Relaxed structures from a DFT study of Ga on Si's site at the C core of the Lomer edge dislocation in SiC (F-43m)

They can include metastable forms and reference structures, such as a clean host or a free molecule. Learned potentials proposed many of the starting structures, and made any amorphous part.

The defect in the dipole's cell (C280GaSi279, charge -1), relaxed in r2SCAN:
560
Lattice="15.3561 -15.482 -1.5404 15.3562 15.482 1.5401 0 0 12.3218" pbc="T T T"
Si 15.311 -13.824 0
C 13.912 -12.659 0
C 16.967 -12.733 0
Si 15.746 -9.402 0
Si 18.822 -9.445 0
Si 12.741 -9.32 0
Si 9.733 -9.208 0
C 20.431 -8.354 0
C 14.277 -8.263 0
C 17.313 -8.304 0
C 8.189 -8.196 0
C 11.271 -8.207 0
Si 6.651 -5.163 0
Si 9.728 -5.161 0
Si 12.735 -5.072 0
Si 15.732 -4.992 0
Si 18.82 -4.951 0
Si 21.966 -4.88 0
Si 25.121 -4.88 0
C 8.188 -4.176 0
C 5.179 -4.062 0
C 11.196 -4.056 0
C 14.164 -3.904 0
C 17.215 -3.859 0
C 20.34 -3.79 0
C 26.749 -3.792 0
C 23.545 -3.692 0
Si 7.036 -1.039 0
Si 9.335 -1.035 0
Si 4.177 -0.684 0.002
Si 12.197 -0.676 0
Si 1.124 -0.587 0.001
Si 15.25 -0.583 0
Si 18.355 -0.516 0
Si 28.732 -0.517 0.001
Si 21.553 -0.364 0
Si 25.539 -0.364 0.001
C 15.065 -14.915 1.538
Si 14.074 -11.568 1.54
Si 17.117 -11.637 1.539
C 18.758 -10.563 1.54
C 15.663 -10.492 1.526
C 12.678 -10.375 1.541
Si 8.19 -7.184 1.541
Si 11.275 -7.187 1.542
Si 14.288 -7.199 1.544
Si 17.323 -7.197 1.545
Si 20.432 -7.205 1.541
Si 23.542 -7.208 1.54
C 6.642 -6.177 1.54
C 9.735 -6.175 1.54
C 12.777 -6.115 1.54
C 15.788 -6.081 1.54
C 18.867 -6.074 1.54
C 21.989 -6.035 1.54
Si 8.188 -3.173 1.54
Si 5.252 -3.021 1.54
Si 11.123 -3.013 1.539
Si 14.041 -2.822 1.54
Si 17.097 -2.76 1.54
Si 20.259 -2.665 1.539
Si 26.832 -2.667 1.54
Si 23.547 -2.537 1.54
C 6.771 -2.05 1.54
C 9.602 -2.044 1.539
C 3.931 -1.767 1.54
C 12.445 -1.756 1.54
C 15.464 -1.668 1.54
C 18.56 -1.61 1.54
C 28.527 -1.616 1.54
C 21.774 -1.478 1.539
C 25.315 -1.482 1.54
Si 6.229 1.434 1.54
Si 10.138 1.437 1.54
Si 3.044 1.591 1.54
Si 13.327 1.598 1.54
Si 16.418 1.661 1.54
Si 19.439 1.758 1.54
Si 27.648 1.755 1.54
Si 22.256 2.086 1.54
Si 24.833 2.085 1.54
C 8.189 2.41 1.54
C 4.777 2.653 1.54
C 11.595 2.656 1.54
C 14.762 2.758 1.54
C 17.815 2.83 1.54
C 20.701 3.048 1.54
C 26.386 3.047 1.54
C 23.544 3.322 1.54
Si 6.618 5.945 1.54
Si 9.751 5.946 1.54
Si 12.903 6.039 1.54
Si 15.984 6.084 1.54
Si 18.995 6.162 1.54
Si 22.005 6.274 1.54
C 8.187 7.111 1.54
C 11.299 7.129 1.54
C 14.418 7.177 1.54
C 17.455 7.216 1.54
C 20.462 7.274 1.54
Si 18.998 10.408 1.54
Si 12.911 10.533 1.54
Si 16 10.492 1.54
C 14.517 11.619 1.54
C 17.568 11.572 1.54
Si 15.311 -13.823 3.077
C 13.902 -12.669 3.072
C 16.975 -12.746 3.069
Si 15.741 -9.415 3.08
Si 18.82 -9.443 3.085
Si 12.742 -9.32 3.085
Si 9.732 -9.208 3.082
C 20.432 -8.353 3.081
C 14.276 -8.263 3.082
C 17.311 -8.305 3.083
C 8.188 -8.196 3.081
C 11.27 -8.207 3.081
Si 6.651 -5.163 3.081
Si 9.727 -5.16 3.08
Si 12.731 -5.067 3.078
Si 15.733 -4.993 3.084
Si 18.826 -4.944 3.079
Si 21.968 -4.878 3.08
Si 25.123 -4.879 3.08
C 8.187 -4.175 3.08
C 5.179 -4.062 3.081
C 11.193 -4.051 3.077
C 14.164 -3.903 3.079
C 17.216 -3.858 3.079
C 20.345 -3.784 3.077
C 26.749 -3.792 3.08
C 23.547 -3.692 3.08
Si 7.037 -1.04 3.08
Si 9.336 -1.037 3.08
Si 4.177 -0.684 3.079
Si 12.197 -0.677 3.08
Si 1.124 -0.587 3.079
Si 15.25 -0.584 3.081
Si 18.356 -0.517 3.08
Si 28.732 -0.517 3.079
Si 21.552 -0.365 3.08
Si 25.539 -0.364 3.079
C 5.895 0.374 3.08
C 10.477 0.379 3.08
C 2.8 0.503 3.077
C 13.576 0.516 3.08
C 16.664 0.576 3.08
C 19.761 0.673 3.08
C 27.32 0.666 3.078
C 22.725 1.069 3.08
C 24.362 1.068 3.08
Si 8.185 3.578 3.081
Si 4.902 3.761 3.081
Si 11.466 3.762 3.081
Si 14.608 3.85 3.081
Si 17.658 3.917 3.081
Si 20.61 4.099 3.081
Si 26.482 4.099 3.082
Si 23.546 4.287 3.081
C 6.596 4.782 3.081
C 9.779 4.784 3.08
C 12.971 4.921 3.081
C 16.067 4.992 3.081
C 19.054 5.107 3.081
C 22.014 5.269 3.08
C 25.075 5.269 3.081
Si 11.296 8.278 3.081
Si 14.406 8.289 3.081
Si 17.445 8.285 3.08
Si 20.461 8.294 3.08
C 9.744 9.446 3.081
C 12.865 9.406 3.08
C 15.944 9.398 3.081
C 18.954 9.362 3.08
Si 14.635 12.722 3.08
Si 17.691 12.656 3.08
C 16.267 13.805 3.08
C 15.649 -10.556 4.53
C 15.065 -14.91 4.62
Si 14.079 -11.567 4.607
Si 17.108 -11.638 4.607
C 18.757 -10.56 4.622
C 12.676 -10.375 4.622
Si 8.189 -7.183 4.621
Si 11.274 -7.184 4.623
Si 14.278 -7.193 4.631
Si 17.34 -7.189 4.629
Si 20.438 -7.202 4.622
Si 23.546 -7.207 4.621
C 6.64 -6.177 4.621
C 9.732 -6.173 4.62
C 12.768 -6.102 4.611
C 15.79 -6.081 4.62
C 18.881 -6.058 4.611
C 21.995 -6.032 4.62
Si 8.188 -3.174 4.621
Si 5.251 -3.019 4.621
Si 11.123 -3.015 4.62
Si 14.041 -2.824 4.621
Si 17.097 -2.761 4.621
Si 20.259 -2.666 4.62
Si 26.833 -2.665 4.621
Si 23.548 -2.536 4.621
C 6.771 -2.049 4.621
C 9.602 -2.046 4.62
C 3.93 -1.763 4.621
C 12.445 -1.757 4.62
C 15.464 -1.669 4.621
C 18.56 -1.611 4.62
C 28.528 -1.614 4.621
C 21.774 -1.478 4.62
C 25.317 -1.48 4.621
Si 6.229 1.435 4.621
Si 10.138 1.437 4.621
Si 3.047 1.588 4.616
Si 13.327 1.598 4.621
Si 16.418 1.661 4.621
Si 19.439 1.757 4.621
Si 27.647 1.754 4.617
Si 22.255 2.085 4.62
Si 24.833 2.086 4.621
C 8.19 2.409 4.621
C 4.779 2.653 4.621
C 11.595 2.656 4.621
C 14.762 2.757 4.621
C 17.815 2.829 4.621
C 20.7 3.047 4.621
C 26.385 3.046 4.621
C 23.542 3.321 4.62
Si 6.619 5.946 4.622
Si 9.752 5.946 4.621
Si 12.903 6.039 4.621
Si 15.984 6.084 4.621
Si 18.995 6.162 4.621
Si 22.004 6.274 4.621
C 8.188 7.111 4.621
C 11.3 7.129 4.621
C 14.418 7.177 4.621
C 17.455 7.216 4.621
C 20.461 7.274 4.621
Si 18.997 10.408 4.621
Si 12.911 10.534 4.621
Si 16 10.492 4.621
C 14.517 11.62 4.621
C 17.567 11.572 4.621
Si 15.312 -13.816 6.161
C 13.913 -12.654 6.161
C 16.965 -12.728 6.161
Ga 15.762 -9.403 6.161
Si 18.831 -9.425 6.161
Si 12.74 -9.304 6.161
Si 9.725 -9.207 6.161
C 20.457 -8.353 6.161
C 8.182 -8.195 6.161
C 11.253 -8.206 6.161
C 14.2 -8.202 6.161
C 17.412 -8.234 6.161
Si 6.65 -5.162 6.161
Si 9.726 -5.16 6.161
Si 12.733 -5.072 6.161
Si 15.733 -4.995 6.161
Si 18.826 -4.948 6.161
Si 21.969 -4.878 6.161
Si 25.124 -4.879 6.161
C 8.186 -4.175 6.161
C 5.178 -4.061 6.161
C 11.194 -4.054 6.161
C 14.164 -3.905 6.161
C 17.217 -3.859 6.161
C 20.345 -3.786 6.161
C 26.75 -3.791 6.161
C 23.548 -3.691 6.161
Si 7.036 -1.039 6.161
Si 9.336 -1.038 6.161
Si 4.175 -0.679 6.161
Si 12.197 -0.677 6.161
Si 1.124 -0.583 6.161
Si 15.25 -0.585 6.161
Si 18.356 -0.517 6.161
Si 28.733 -0.514 6.161
Si 21.552 -0.365 6.161
Si 25.541 -0.363 6.161
C 5.895 0.375 6.161
C 10.477 0.379 6.161
C 2.798 0.51 6.161
C 13.576 0.516 6.161
C 16.664 0.576 6.161
C 19.761 0.673 6.161
C 27.324 0.67 6.161
C 22.725 1.068 6.161
C 24.362 1.068 6.161
Si 8.185 3.578 6.161
Si 4.898 3.764 6.162
Si 11.467 3.762 6.161
Si 14.608 3.85 6.161
Si 17.658 3.917 6.161
Si 20.61 4.099 6.161
Si 26.484 4.102 6.162
Si 23.545 4.287 6.161
C 6.598 4.782 6.161
C 9.78 4.784 6.161
C 12.972 4.921 6.161
C 16.067 4.992 6.161
C 19.054 5.107 6.161
C 22.013 5.268 6.161
C 25.072 5.268 6.161
Si 11.298 8.279 6.161
Si 14.407 8.289 6.161
Si 17.445 8.285 6.161
Si 20.46 8.294 6.161
C 9.746 9.447 6.161
C 12.866 9.407 6.161
C 15.944 9.398 6.161
C 18.954 9.362 6.161
Si 14.636 12.723 6.161
Si 17.69 12.658 6.161
C 16.267 13.808 6.161
C 15.065 -14.91 7.702
Si 14.079 -11.567 7.715
Si 17.108 -11.638 7.715
C 18.757 -10.56 7.7
C 12.676 -10.375 7.7
Si 8.189 -7.183 7.701
Si 11.273 -7.184 7.699
Si 14.278 -7.193 7.691
Si 17.34 -7.189 7.693
Si 20.438 -7.202 7.7
Si 23.546 -7.207 7.701
C 6.64 -6.177 7.702
C 9.731 -6.173 7.702
C 12.768 -6.103 7.711
C 15.79 -6.081 7.702
C 18.881 -6.058 7.711
C 21.995 -6.032 7.702
Si 8.187 -3.173 7.701
Si 5.251 -3.018 7.701
Si 11.123 -3.015 7.702
Si 14.041 -2.824 7.701
Si 17.097 -2.761 7.701
Si 20.26 -2.666 7.702
Si 26.834 -2.665 7.701
Si 23.548 -2.536 7.701
C 6.77 -2.049 7.701
C 9.602 -2.046 7.701
C 3.929 -1.763 7.701
C 12.445 -1.756 7.701
C 15.464 -1.669 7.701
C 18.56 -1.611 7.701
C 28.529 -1.613 7.701
C 21.774 -1.478 7.701
C 25.318 -1.48 7.701
Si 6.227 1.436 7.701
Si 10.138 1.437 7.701
Si 3.04 1.599 7.701
Si 13.327 1.598 7.701
Si 16.417 1.661 7.701
Si 19.439 1.757 7.701
Si 27.653 1.762 7.701
Si 22.256 2.085 7.701
Si 24.834 2.086 7.701
C 8.189 2.41 7.701
C 4.777 2.655 7.701
C 11.595 2.656 7.701
C 14.762 2.757 7.701
C 17.815 2.829 7.701
C 20.7 3.047 7.701
C 26.385 3.047 7.701
C 23.543 3.321 7.701
Si 6.628 5.949 7.701
Si 9.756 5.947 7.701
Si 12.904 6.039 7.701
Si 15.984 6.084 7.701
Si 18.994 6.162 7.701
Si 22.001 6.274 7.701
C 8.198 7.111 7.701
C 11.303 7.129 7.701
C 14.419 7.177 7.701
C 17.455 7.216 7.701
C 20.459 7.274 7.701
Si 18.997 10.409 7.701
Si 12.912 10.534 7.701
Si 16 10.492 7.701
C 14.517 11.62 7.701
C 17.567 11.573 7.701
C 15.65 -10.556 7.791
Si 15.311 -13.823 9.245
Si 15.741 -9.415 9.242
Si 18.82 -9.443 9.237
Si 12.742 -9.32 9.236
Si 9.733 -9.208 9.24
C 20.432 -8.353 9.241
C 14.276 -8.263 9.24
C 17.311 -8.305 9.239
C 8.188 -8.196 9.241
C 11.27 -8.207 9.241
Si 6.65 -5.162 9.242
Si 9.726 -5.16 9.242
Si 12.731 -5.066 9.243
Si 15.733 -4.993 9.238
Si 18.826 -4.944 9.243
Si 21.968 -4.878 9.242
Si 25.123 -4.879 9.241
C 8.187 -4.175 9.242
C 5.178 -4.061 9.242
C 11.193 -4.051 9.245
C 14.164 -3.903 9.243
C 17.216 -3.858 9.243
C 20.345 -3.784 9.245
C 26.75 -3.791 9.241
C 23.547 -3.691 9.242
Si 7.036 -1.039 9.242
Si 9.335 -1.037 9.242
Si 4.175 -0.679 9.241
Si 12.197 -0.677 9.241
Si 1.124 -0.583 9.242
Si 15.25 -0.584 9.241
Si 18.356 -0.517 9.241
Si 28.733 -0.514 9.241
Si 21.552 -0.364 9.242
Si 25.541 -0.362 9.241
C 5.894 0.375 9.241
C 10.477 0.379 9.242
C 2.798 0.51 9.242
C 13.576 0.516 9.241
C 16.664 0.576 9.241
C 19.761 0.673 9.242
C 27.324 0.67 9.241
C 22.725 1.069 9.242
C 24.362 1.068 9.241
Si 8.185 3.578 9.241
Si 4.898 3.764 9.24
Si 11.467 3.762 9.241
Si 14.608 3.85 9.241
Si 17.658 3.917 9.241
Si 20.61 4.099 9.241
Si 26.484 4.102 9.24
Si 23.545 4.287 9.241
C 6.598 4.782 9.241
C 9.78 4.784 9.241
C 12.972 4.921 9.241
C 16.067 4.992 9.241
C 19.054 5.107 9.241
C 22.013 5.268 9.241
C 25.072 5.268 9.241
Si 11.298 8.279 9.241
Si 14.407 8.289 9.241
Si 17.445 8.285 9.241
Si 20.46 8.294 9.241
C 9.746 9.447 9.242
C 12.866 9.407 9.242
C 15.944 9.398 9.241
C 18.954 9.362 9.241
Si 14.636 12.724 9.241
Si 17.69 12.659 9.241
C 16.267 13.809 9.241
C 13.902 -12.669 9.25
C 16.974 -12.746 9.253
C 15.065 -14.915 10.784
Si 14.074 -11.568 10.782
Si 17.117 -11.637 10.782
C 18.758 -10.563 10.781
C 15.663 -10.492 10.795
C 12.678 -10.375 10.781
Si 8.19 -7.184 10.781
Si 11.275 -7.187 10.78
Si 14.288 -7.199 10.777
Si 17.323 -7.197 10.777
Si 20.432 -7.205 10.78
Si 23.542 -7.208 10.781
C 6.642 -6.178 10.781
C 9.735 -6.175 10.782
C 12.777 -6.115 10.782
C 15.788 -6.081 10.781
C 18.867 -6.074 10.782
C 21.989 -6.035 10.781
Si 8.188 -3.173 10.782
Si 5.251 -3.019 10.781
Si 11.123 -3.013 10.783
Si 14.041 -2.822 10.781
Si 17.097 -2.76 10.781
Si 20.259 -2.665 10.783
Si 26.833 -2.666 10.781
Si 23.547 -2.536 10.782
C 6.77 -2.049 10.782
C 9.601 -2.044 10.783
C 3.929 -1.763 10.781
C 12.445 -1.756 10.782
C 15.464 -1.668 10.782
C 18.56 -1.61 10.782
C 28.528 -1.614 10.781
C 21.774 -1.478 10.783
C 25.317 -1.48 10.782
Si 6.229 1.435 10.781
Si 10.138 1.437 10.782
Si 3.046 1.588 10.787
Si 13.327 1.598 10.781
Si 16.417 1.661 10.782
Si 19.439 1.757 10.782
Si 27.647 1.754 10.785
Si 22.255 2.085 10.782
Si 24.833 2.086 10.781
C 8.19 2.409 10.782
C 4.779 2.653 10.782
C 11.595 2.656 10.782
C 14.762 2.758 10.782
C 17.815 2.829 10.782
C 20.7 3.047 10.782
C 26.385 3.046 10.781
C 23.542 3.322 10.782
Si 6.618 5.946 10.78
Si 9.752 5.946 10.781
Si 12.903 6.039 10.782
Si 15.984 6.084 10.782
Si 18.995 6.162 10.781
Si 22.004 6.274 10.781
C 8.188 7.111 10.781
C 11.3 7.129 10.782
C 14.418 7.177 10.782
C 17.455 7.216 10.781
C 20.461 7.273 10.781
Si 18.997 10.409 10.782
Si 12.912 10.534 10.782
Si 16 10.492 10.782
C 14.517 11.62 10.782
C 17.567 11.573 10.781
C 5.894 0.375 12.322
C 10.477 0.38 12.322
C 2.8 0.503 12.326
C 13.576 0.517 12.322
C 16.664 0.577 12.322
C 19.761 0.673 12.322
C 27.32 0.666 12.324
C 22.725 1.069 12.322
C 24.362 1.068 12.322
Si 8.185 3.578 12.322
Si 4.902 3.761 12.321
Si 11.466 3.762 12.322
Si 14.608 3.85 12.322
Si 17.658 3.917 12.322
Si 20.61 4.099 12.322
Si 26.482 4.1 12.32
Si 23.546 4.287 12.322
C 6.596 4.782 12.322
C 9.779 4.784 12.322
C 12.971 4.921 12.322
C 16.067 4.992 12.322
C 19.054 5.107 12.322
C 22.014 5.269 12.322
C 25.075 5.269 12.322
Si 11.296 8.278 12.322
Si 14.406 8.289 12.322
Si 17.445 8.285 12.322
Si 20.461 8.294 12.322
C 9.744 9.446 12.322
C 12.865 9.406 12.322
C 15.944 9.398 12.322
C 18.954 9.362 12.322
Si 14.635 12.723 12.322
Si 17.69 12.658 12.322
C 16.267 13.808 12.322
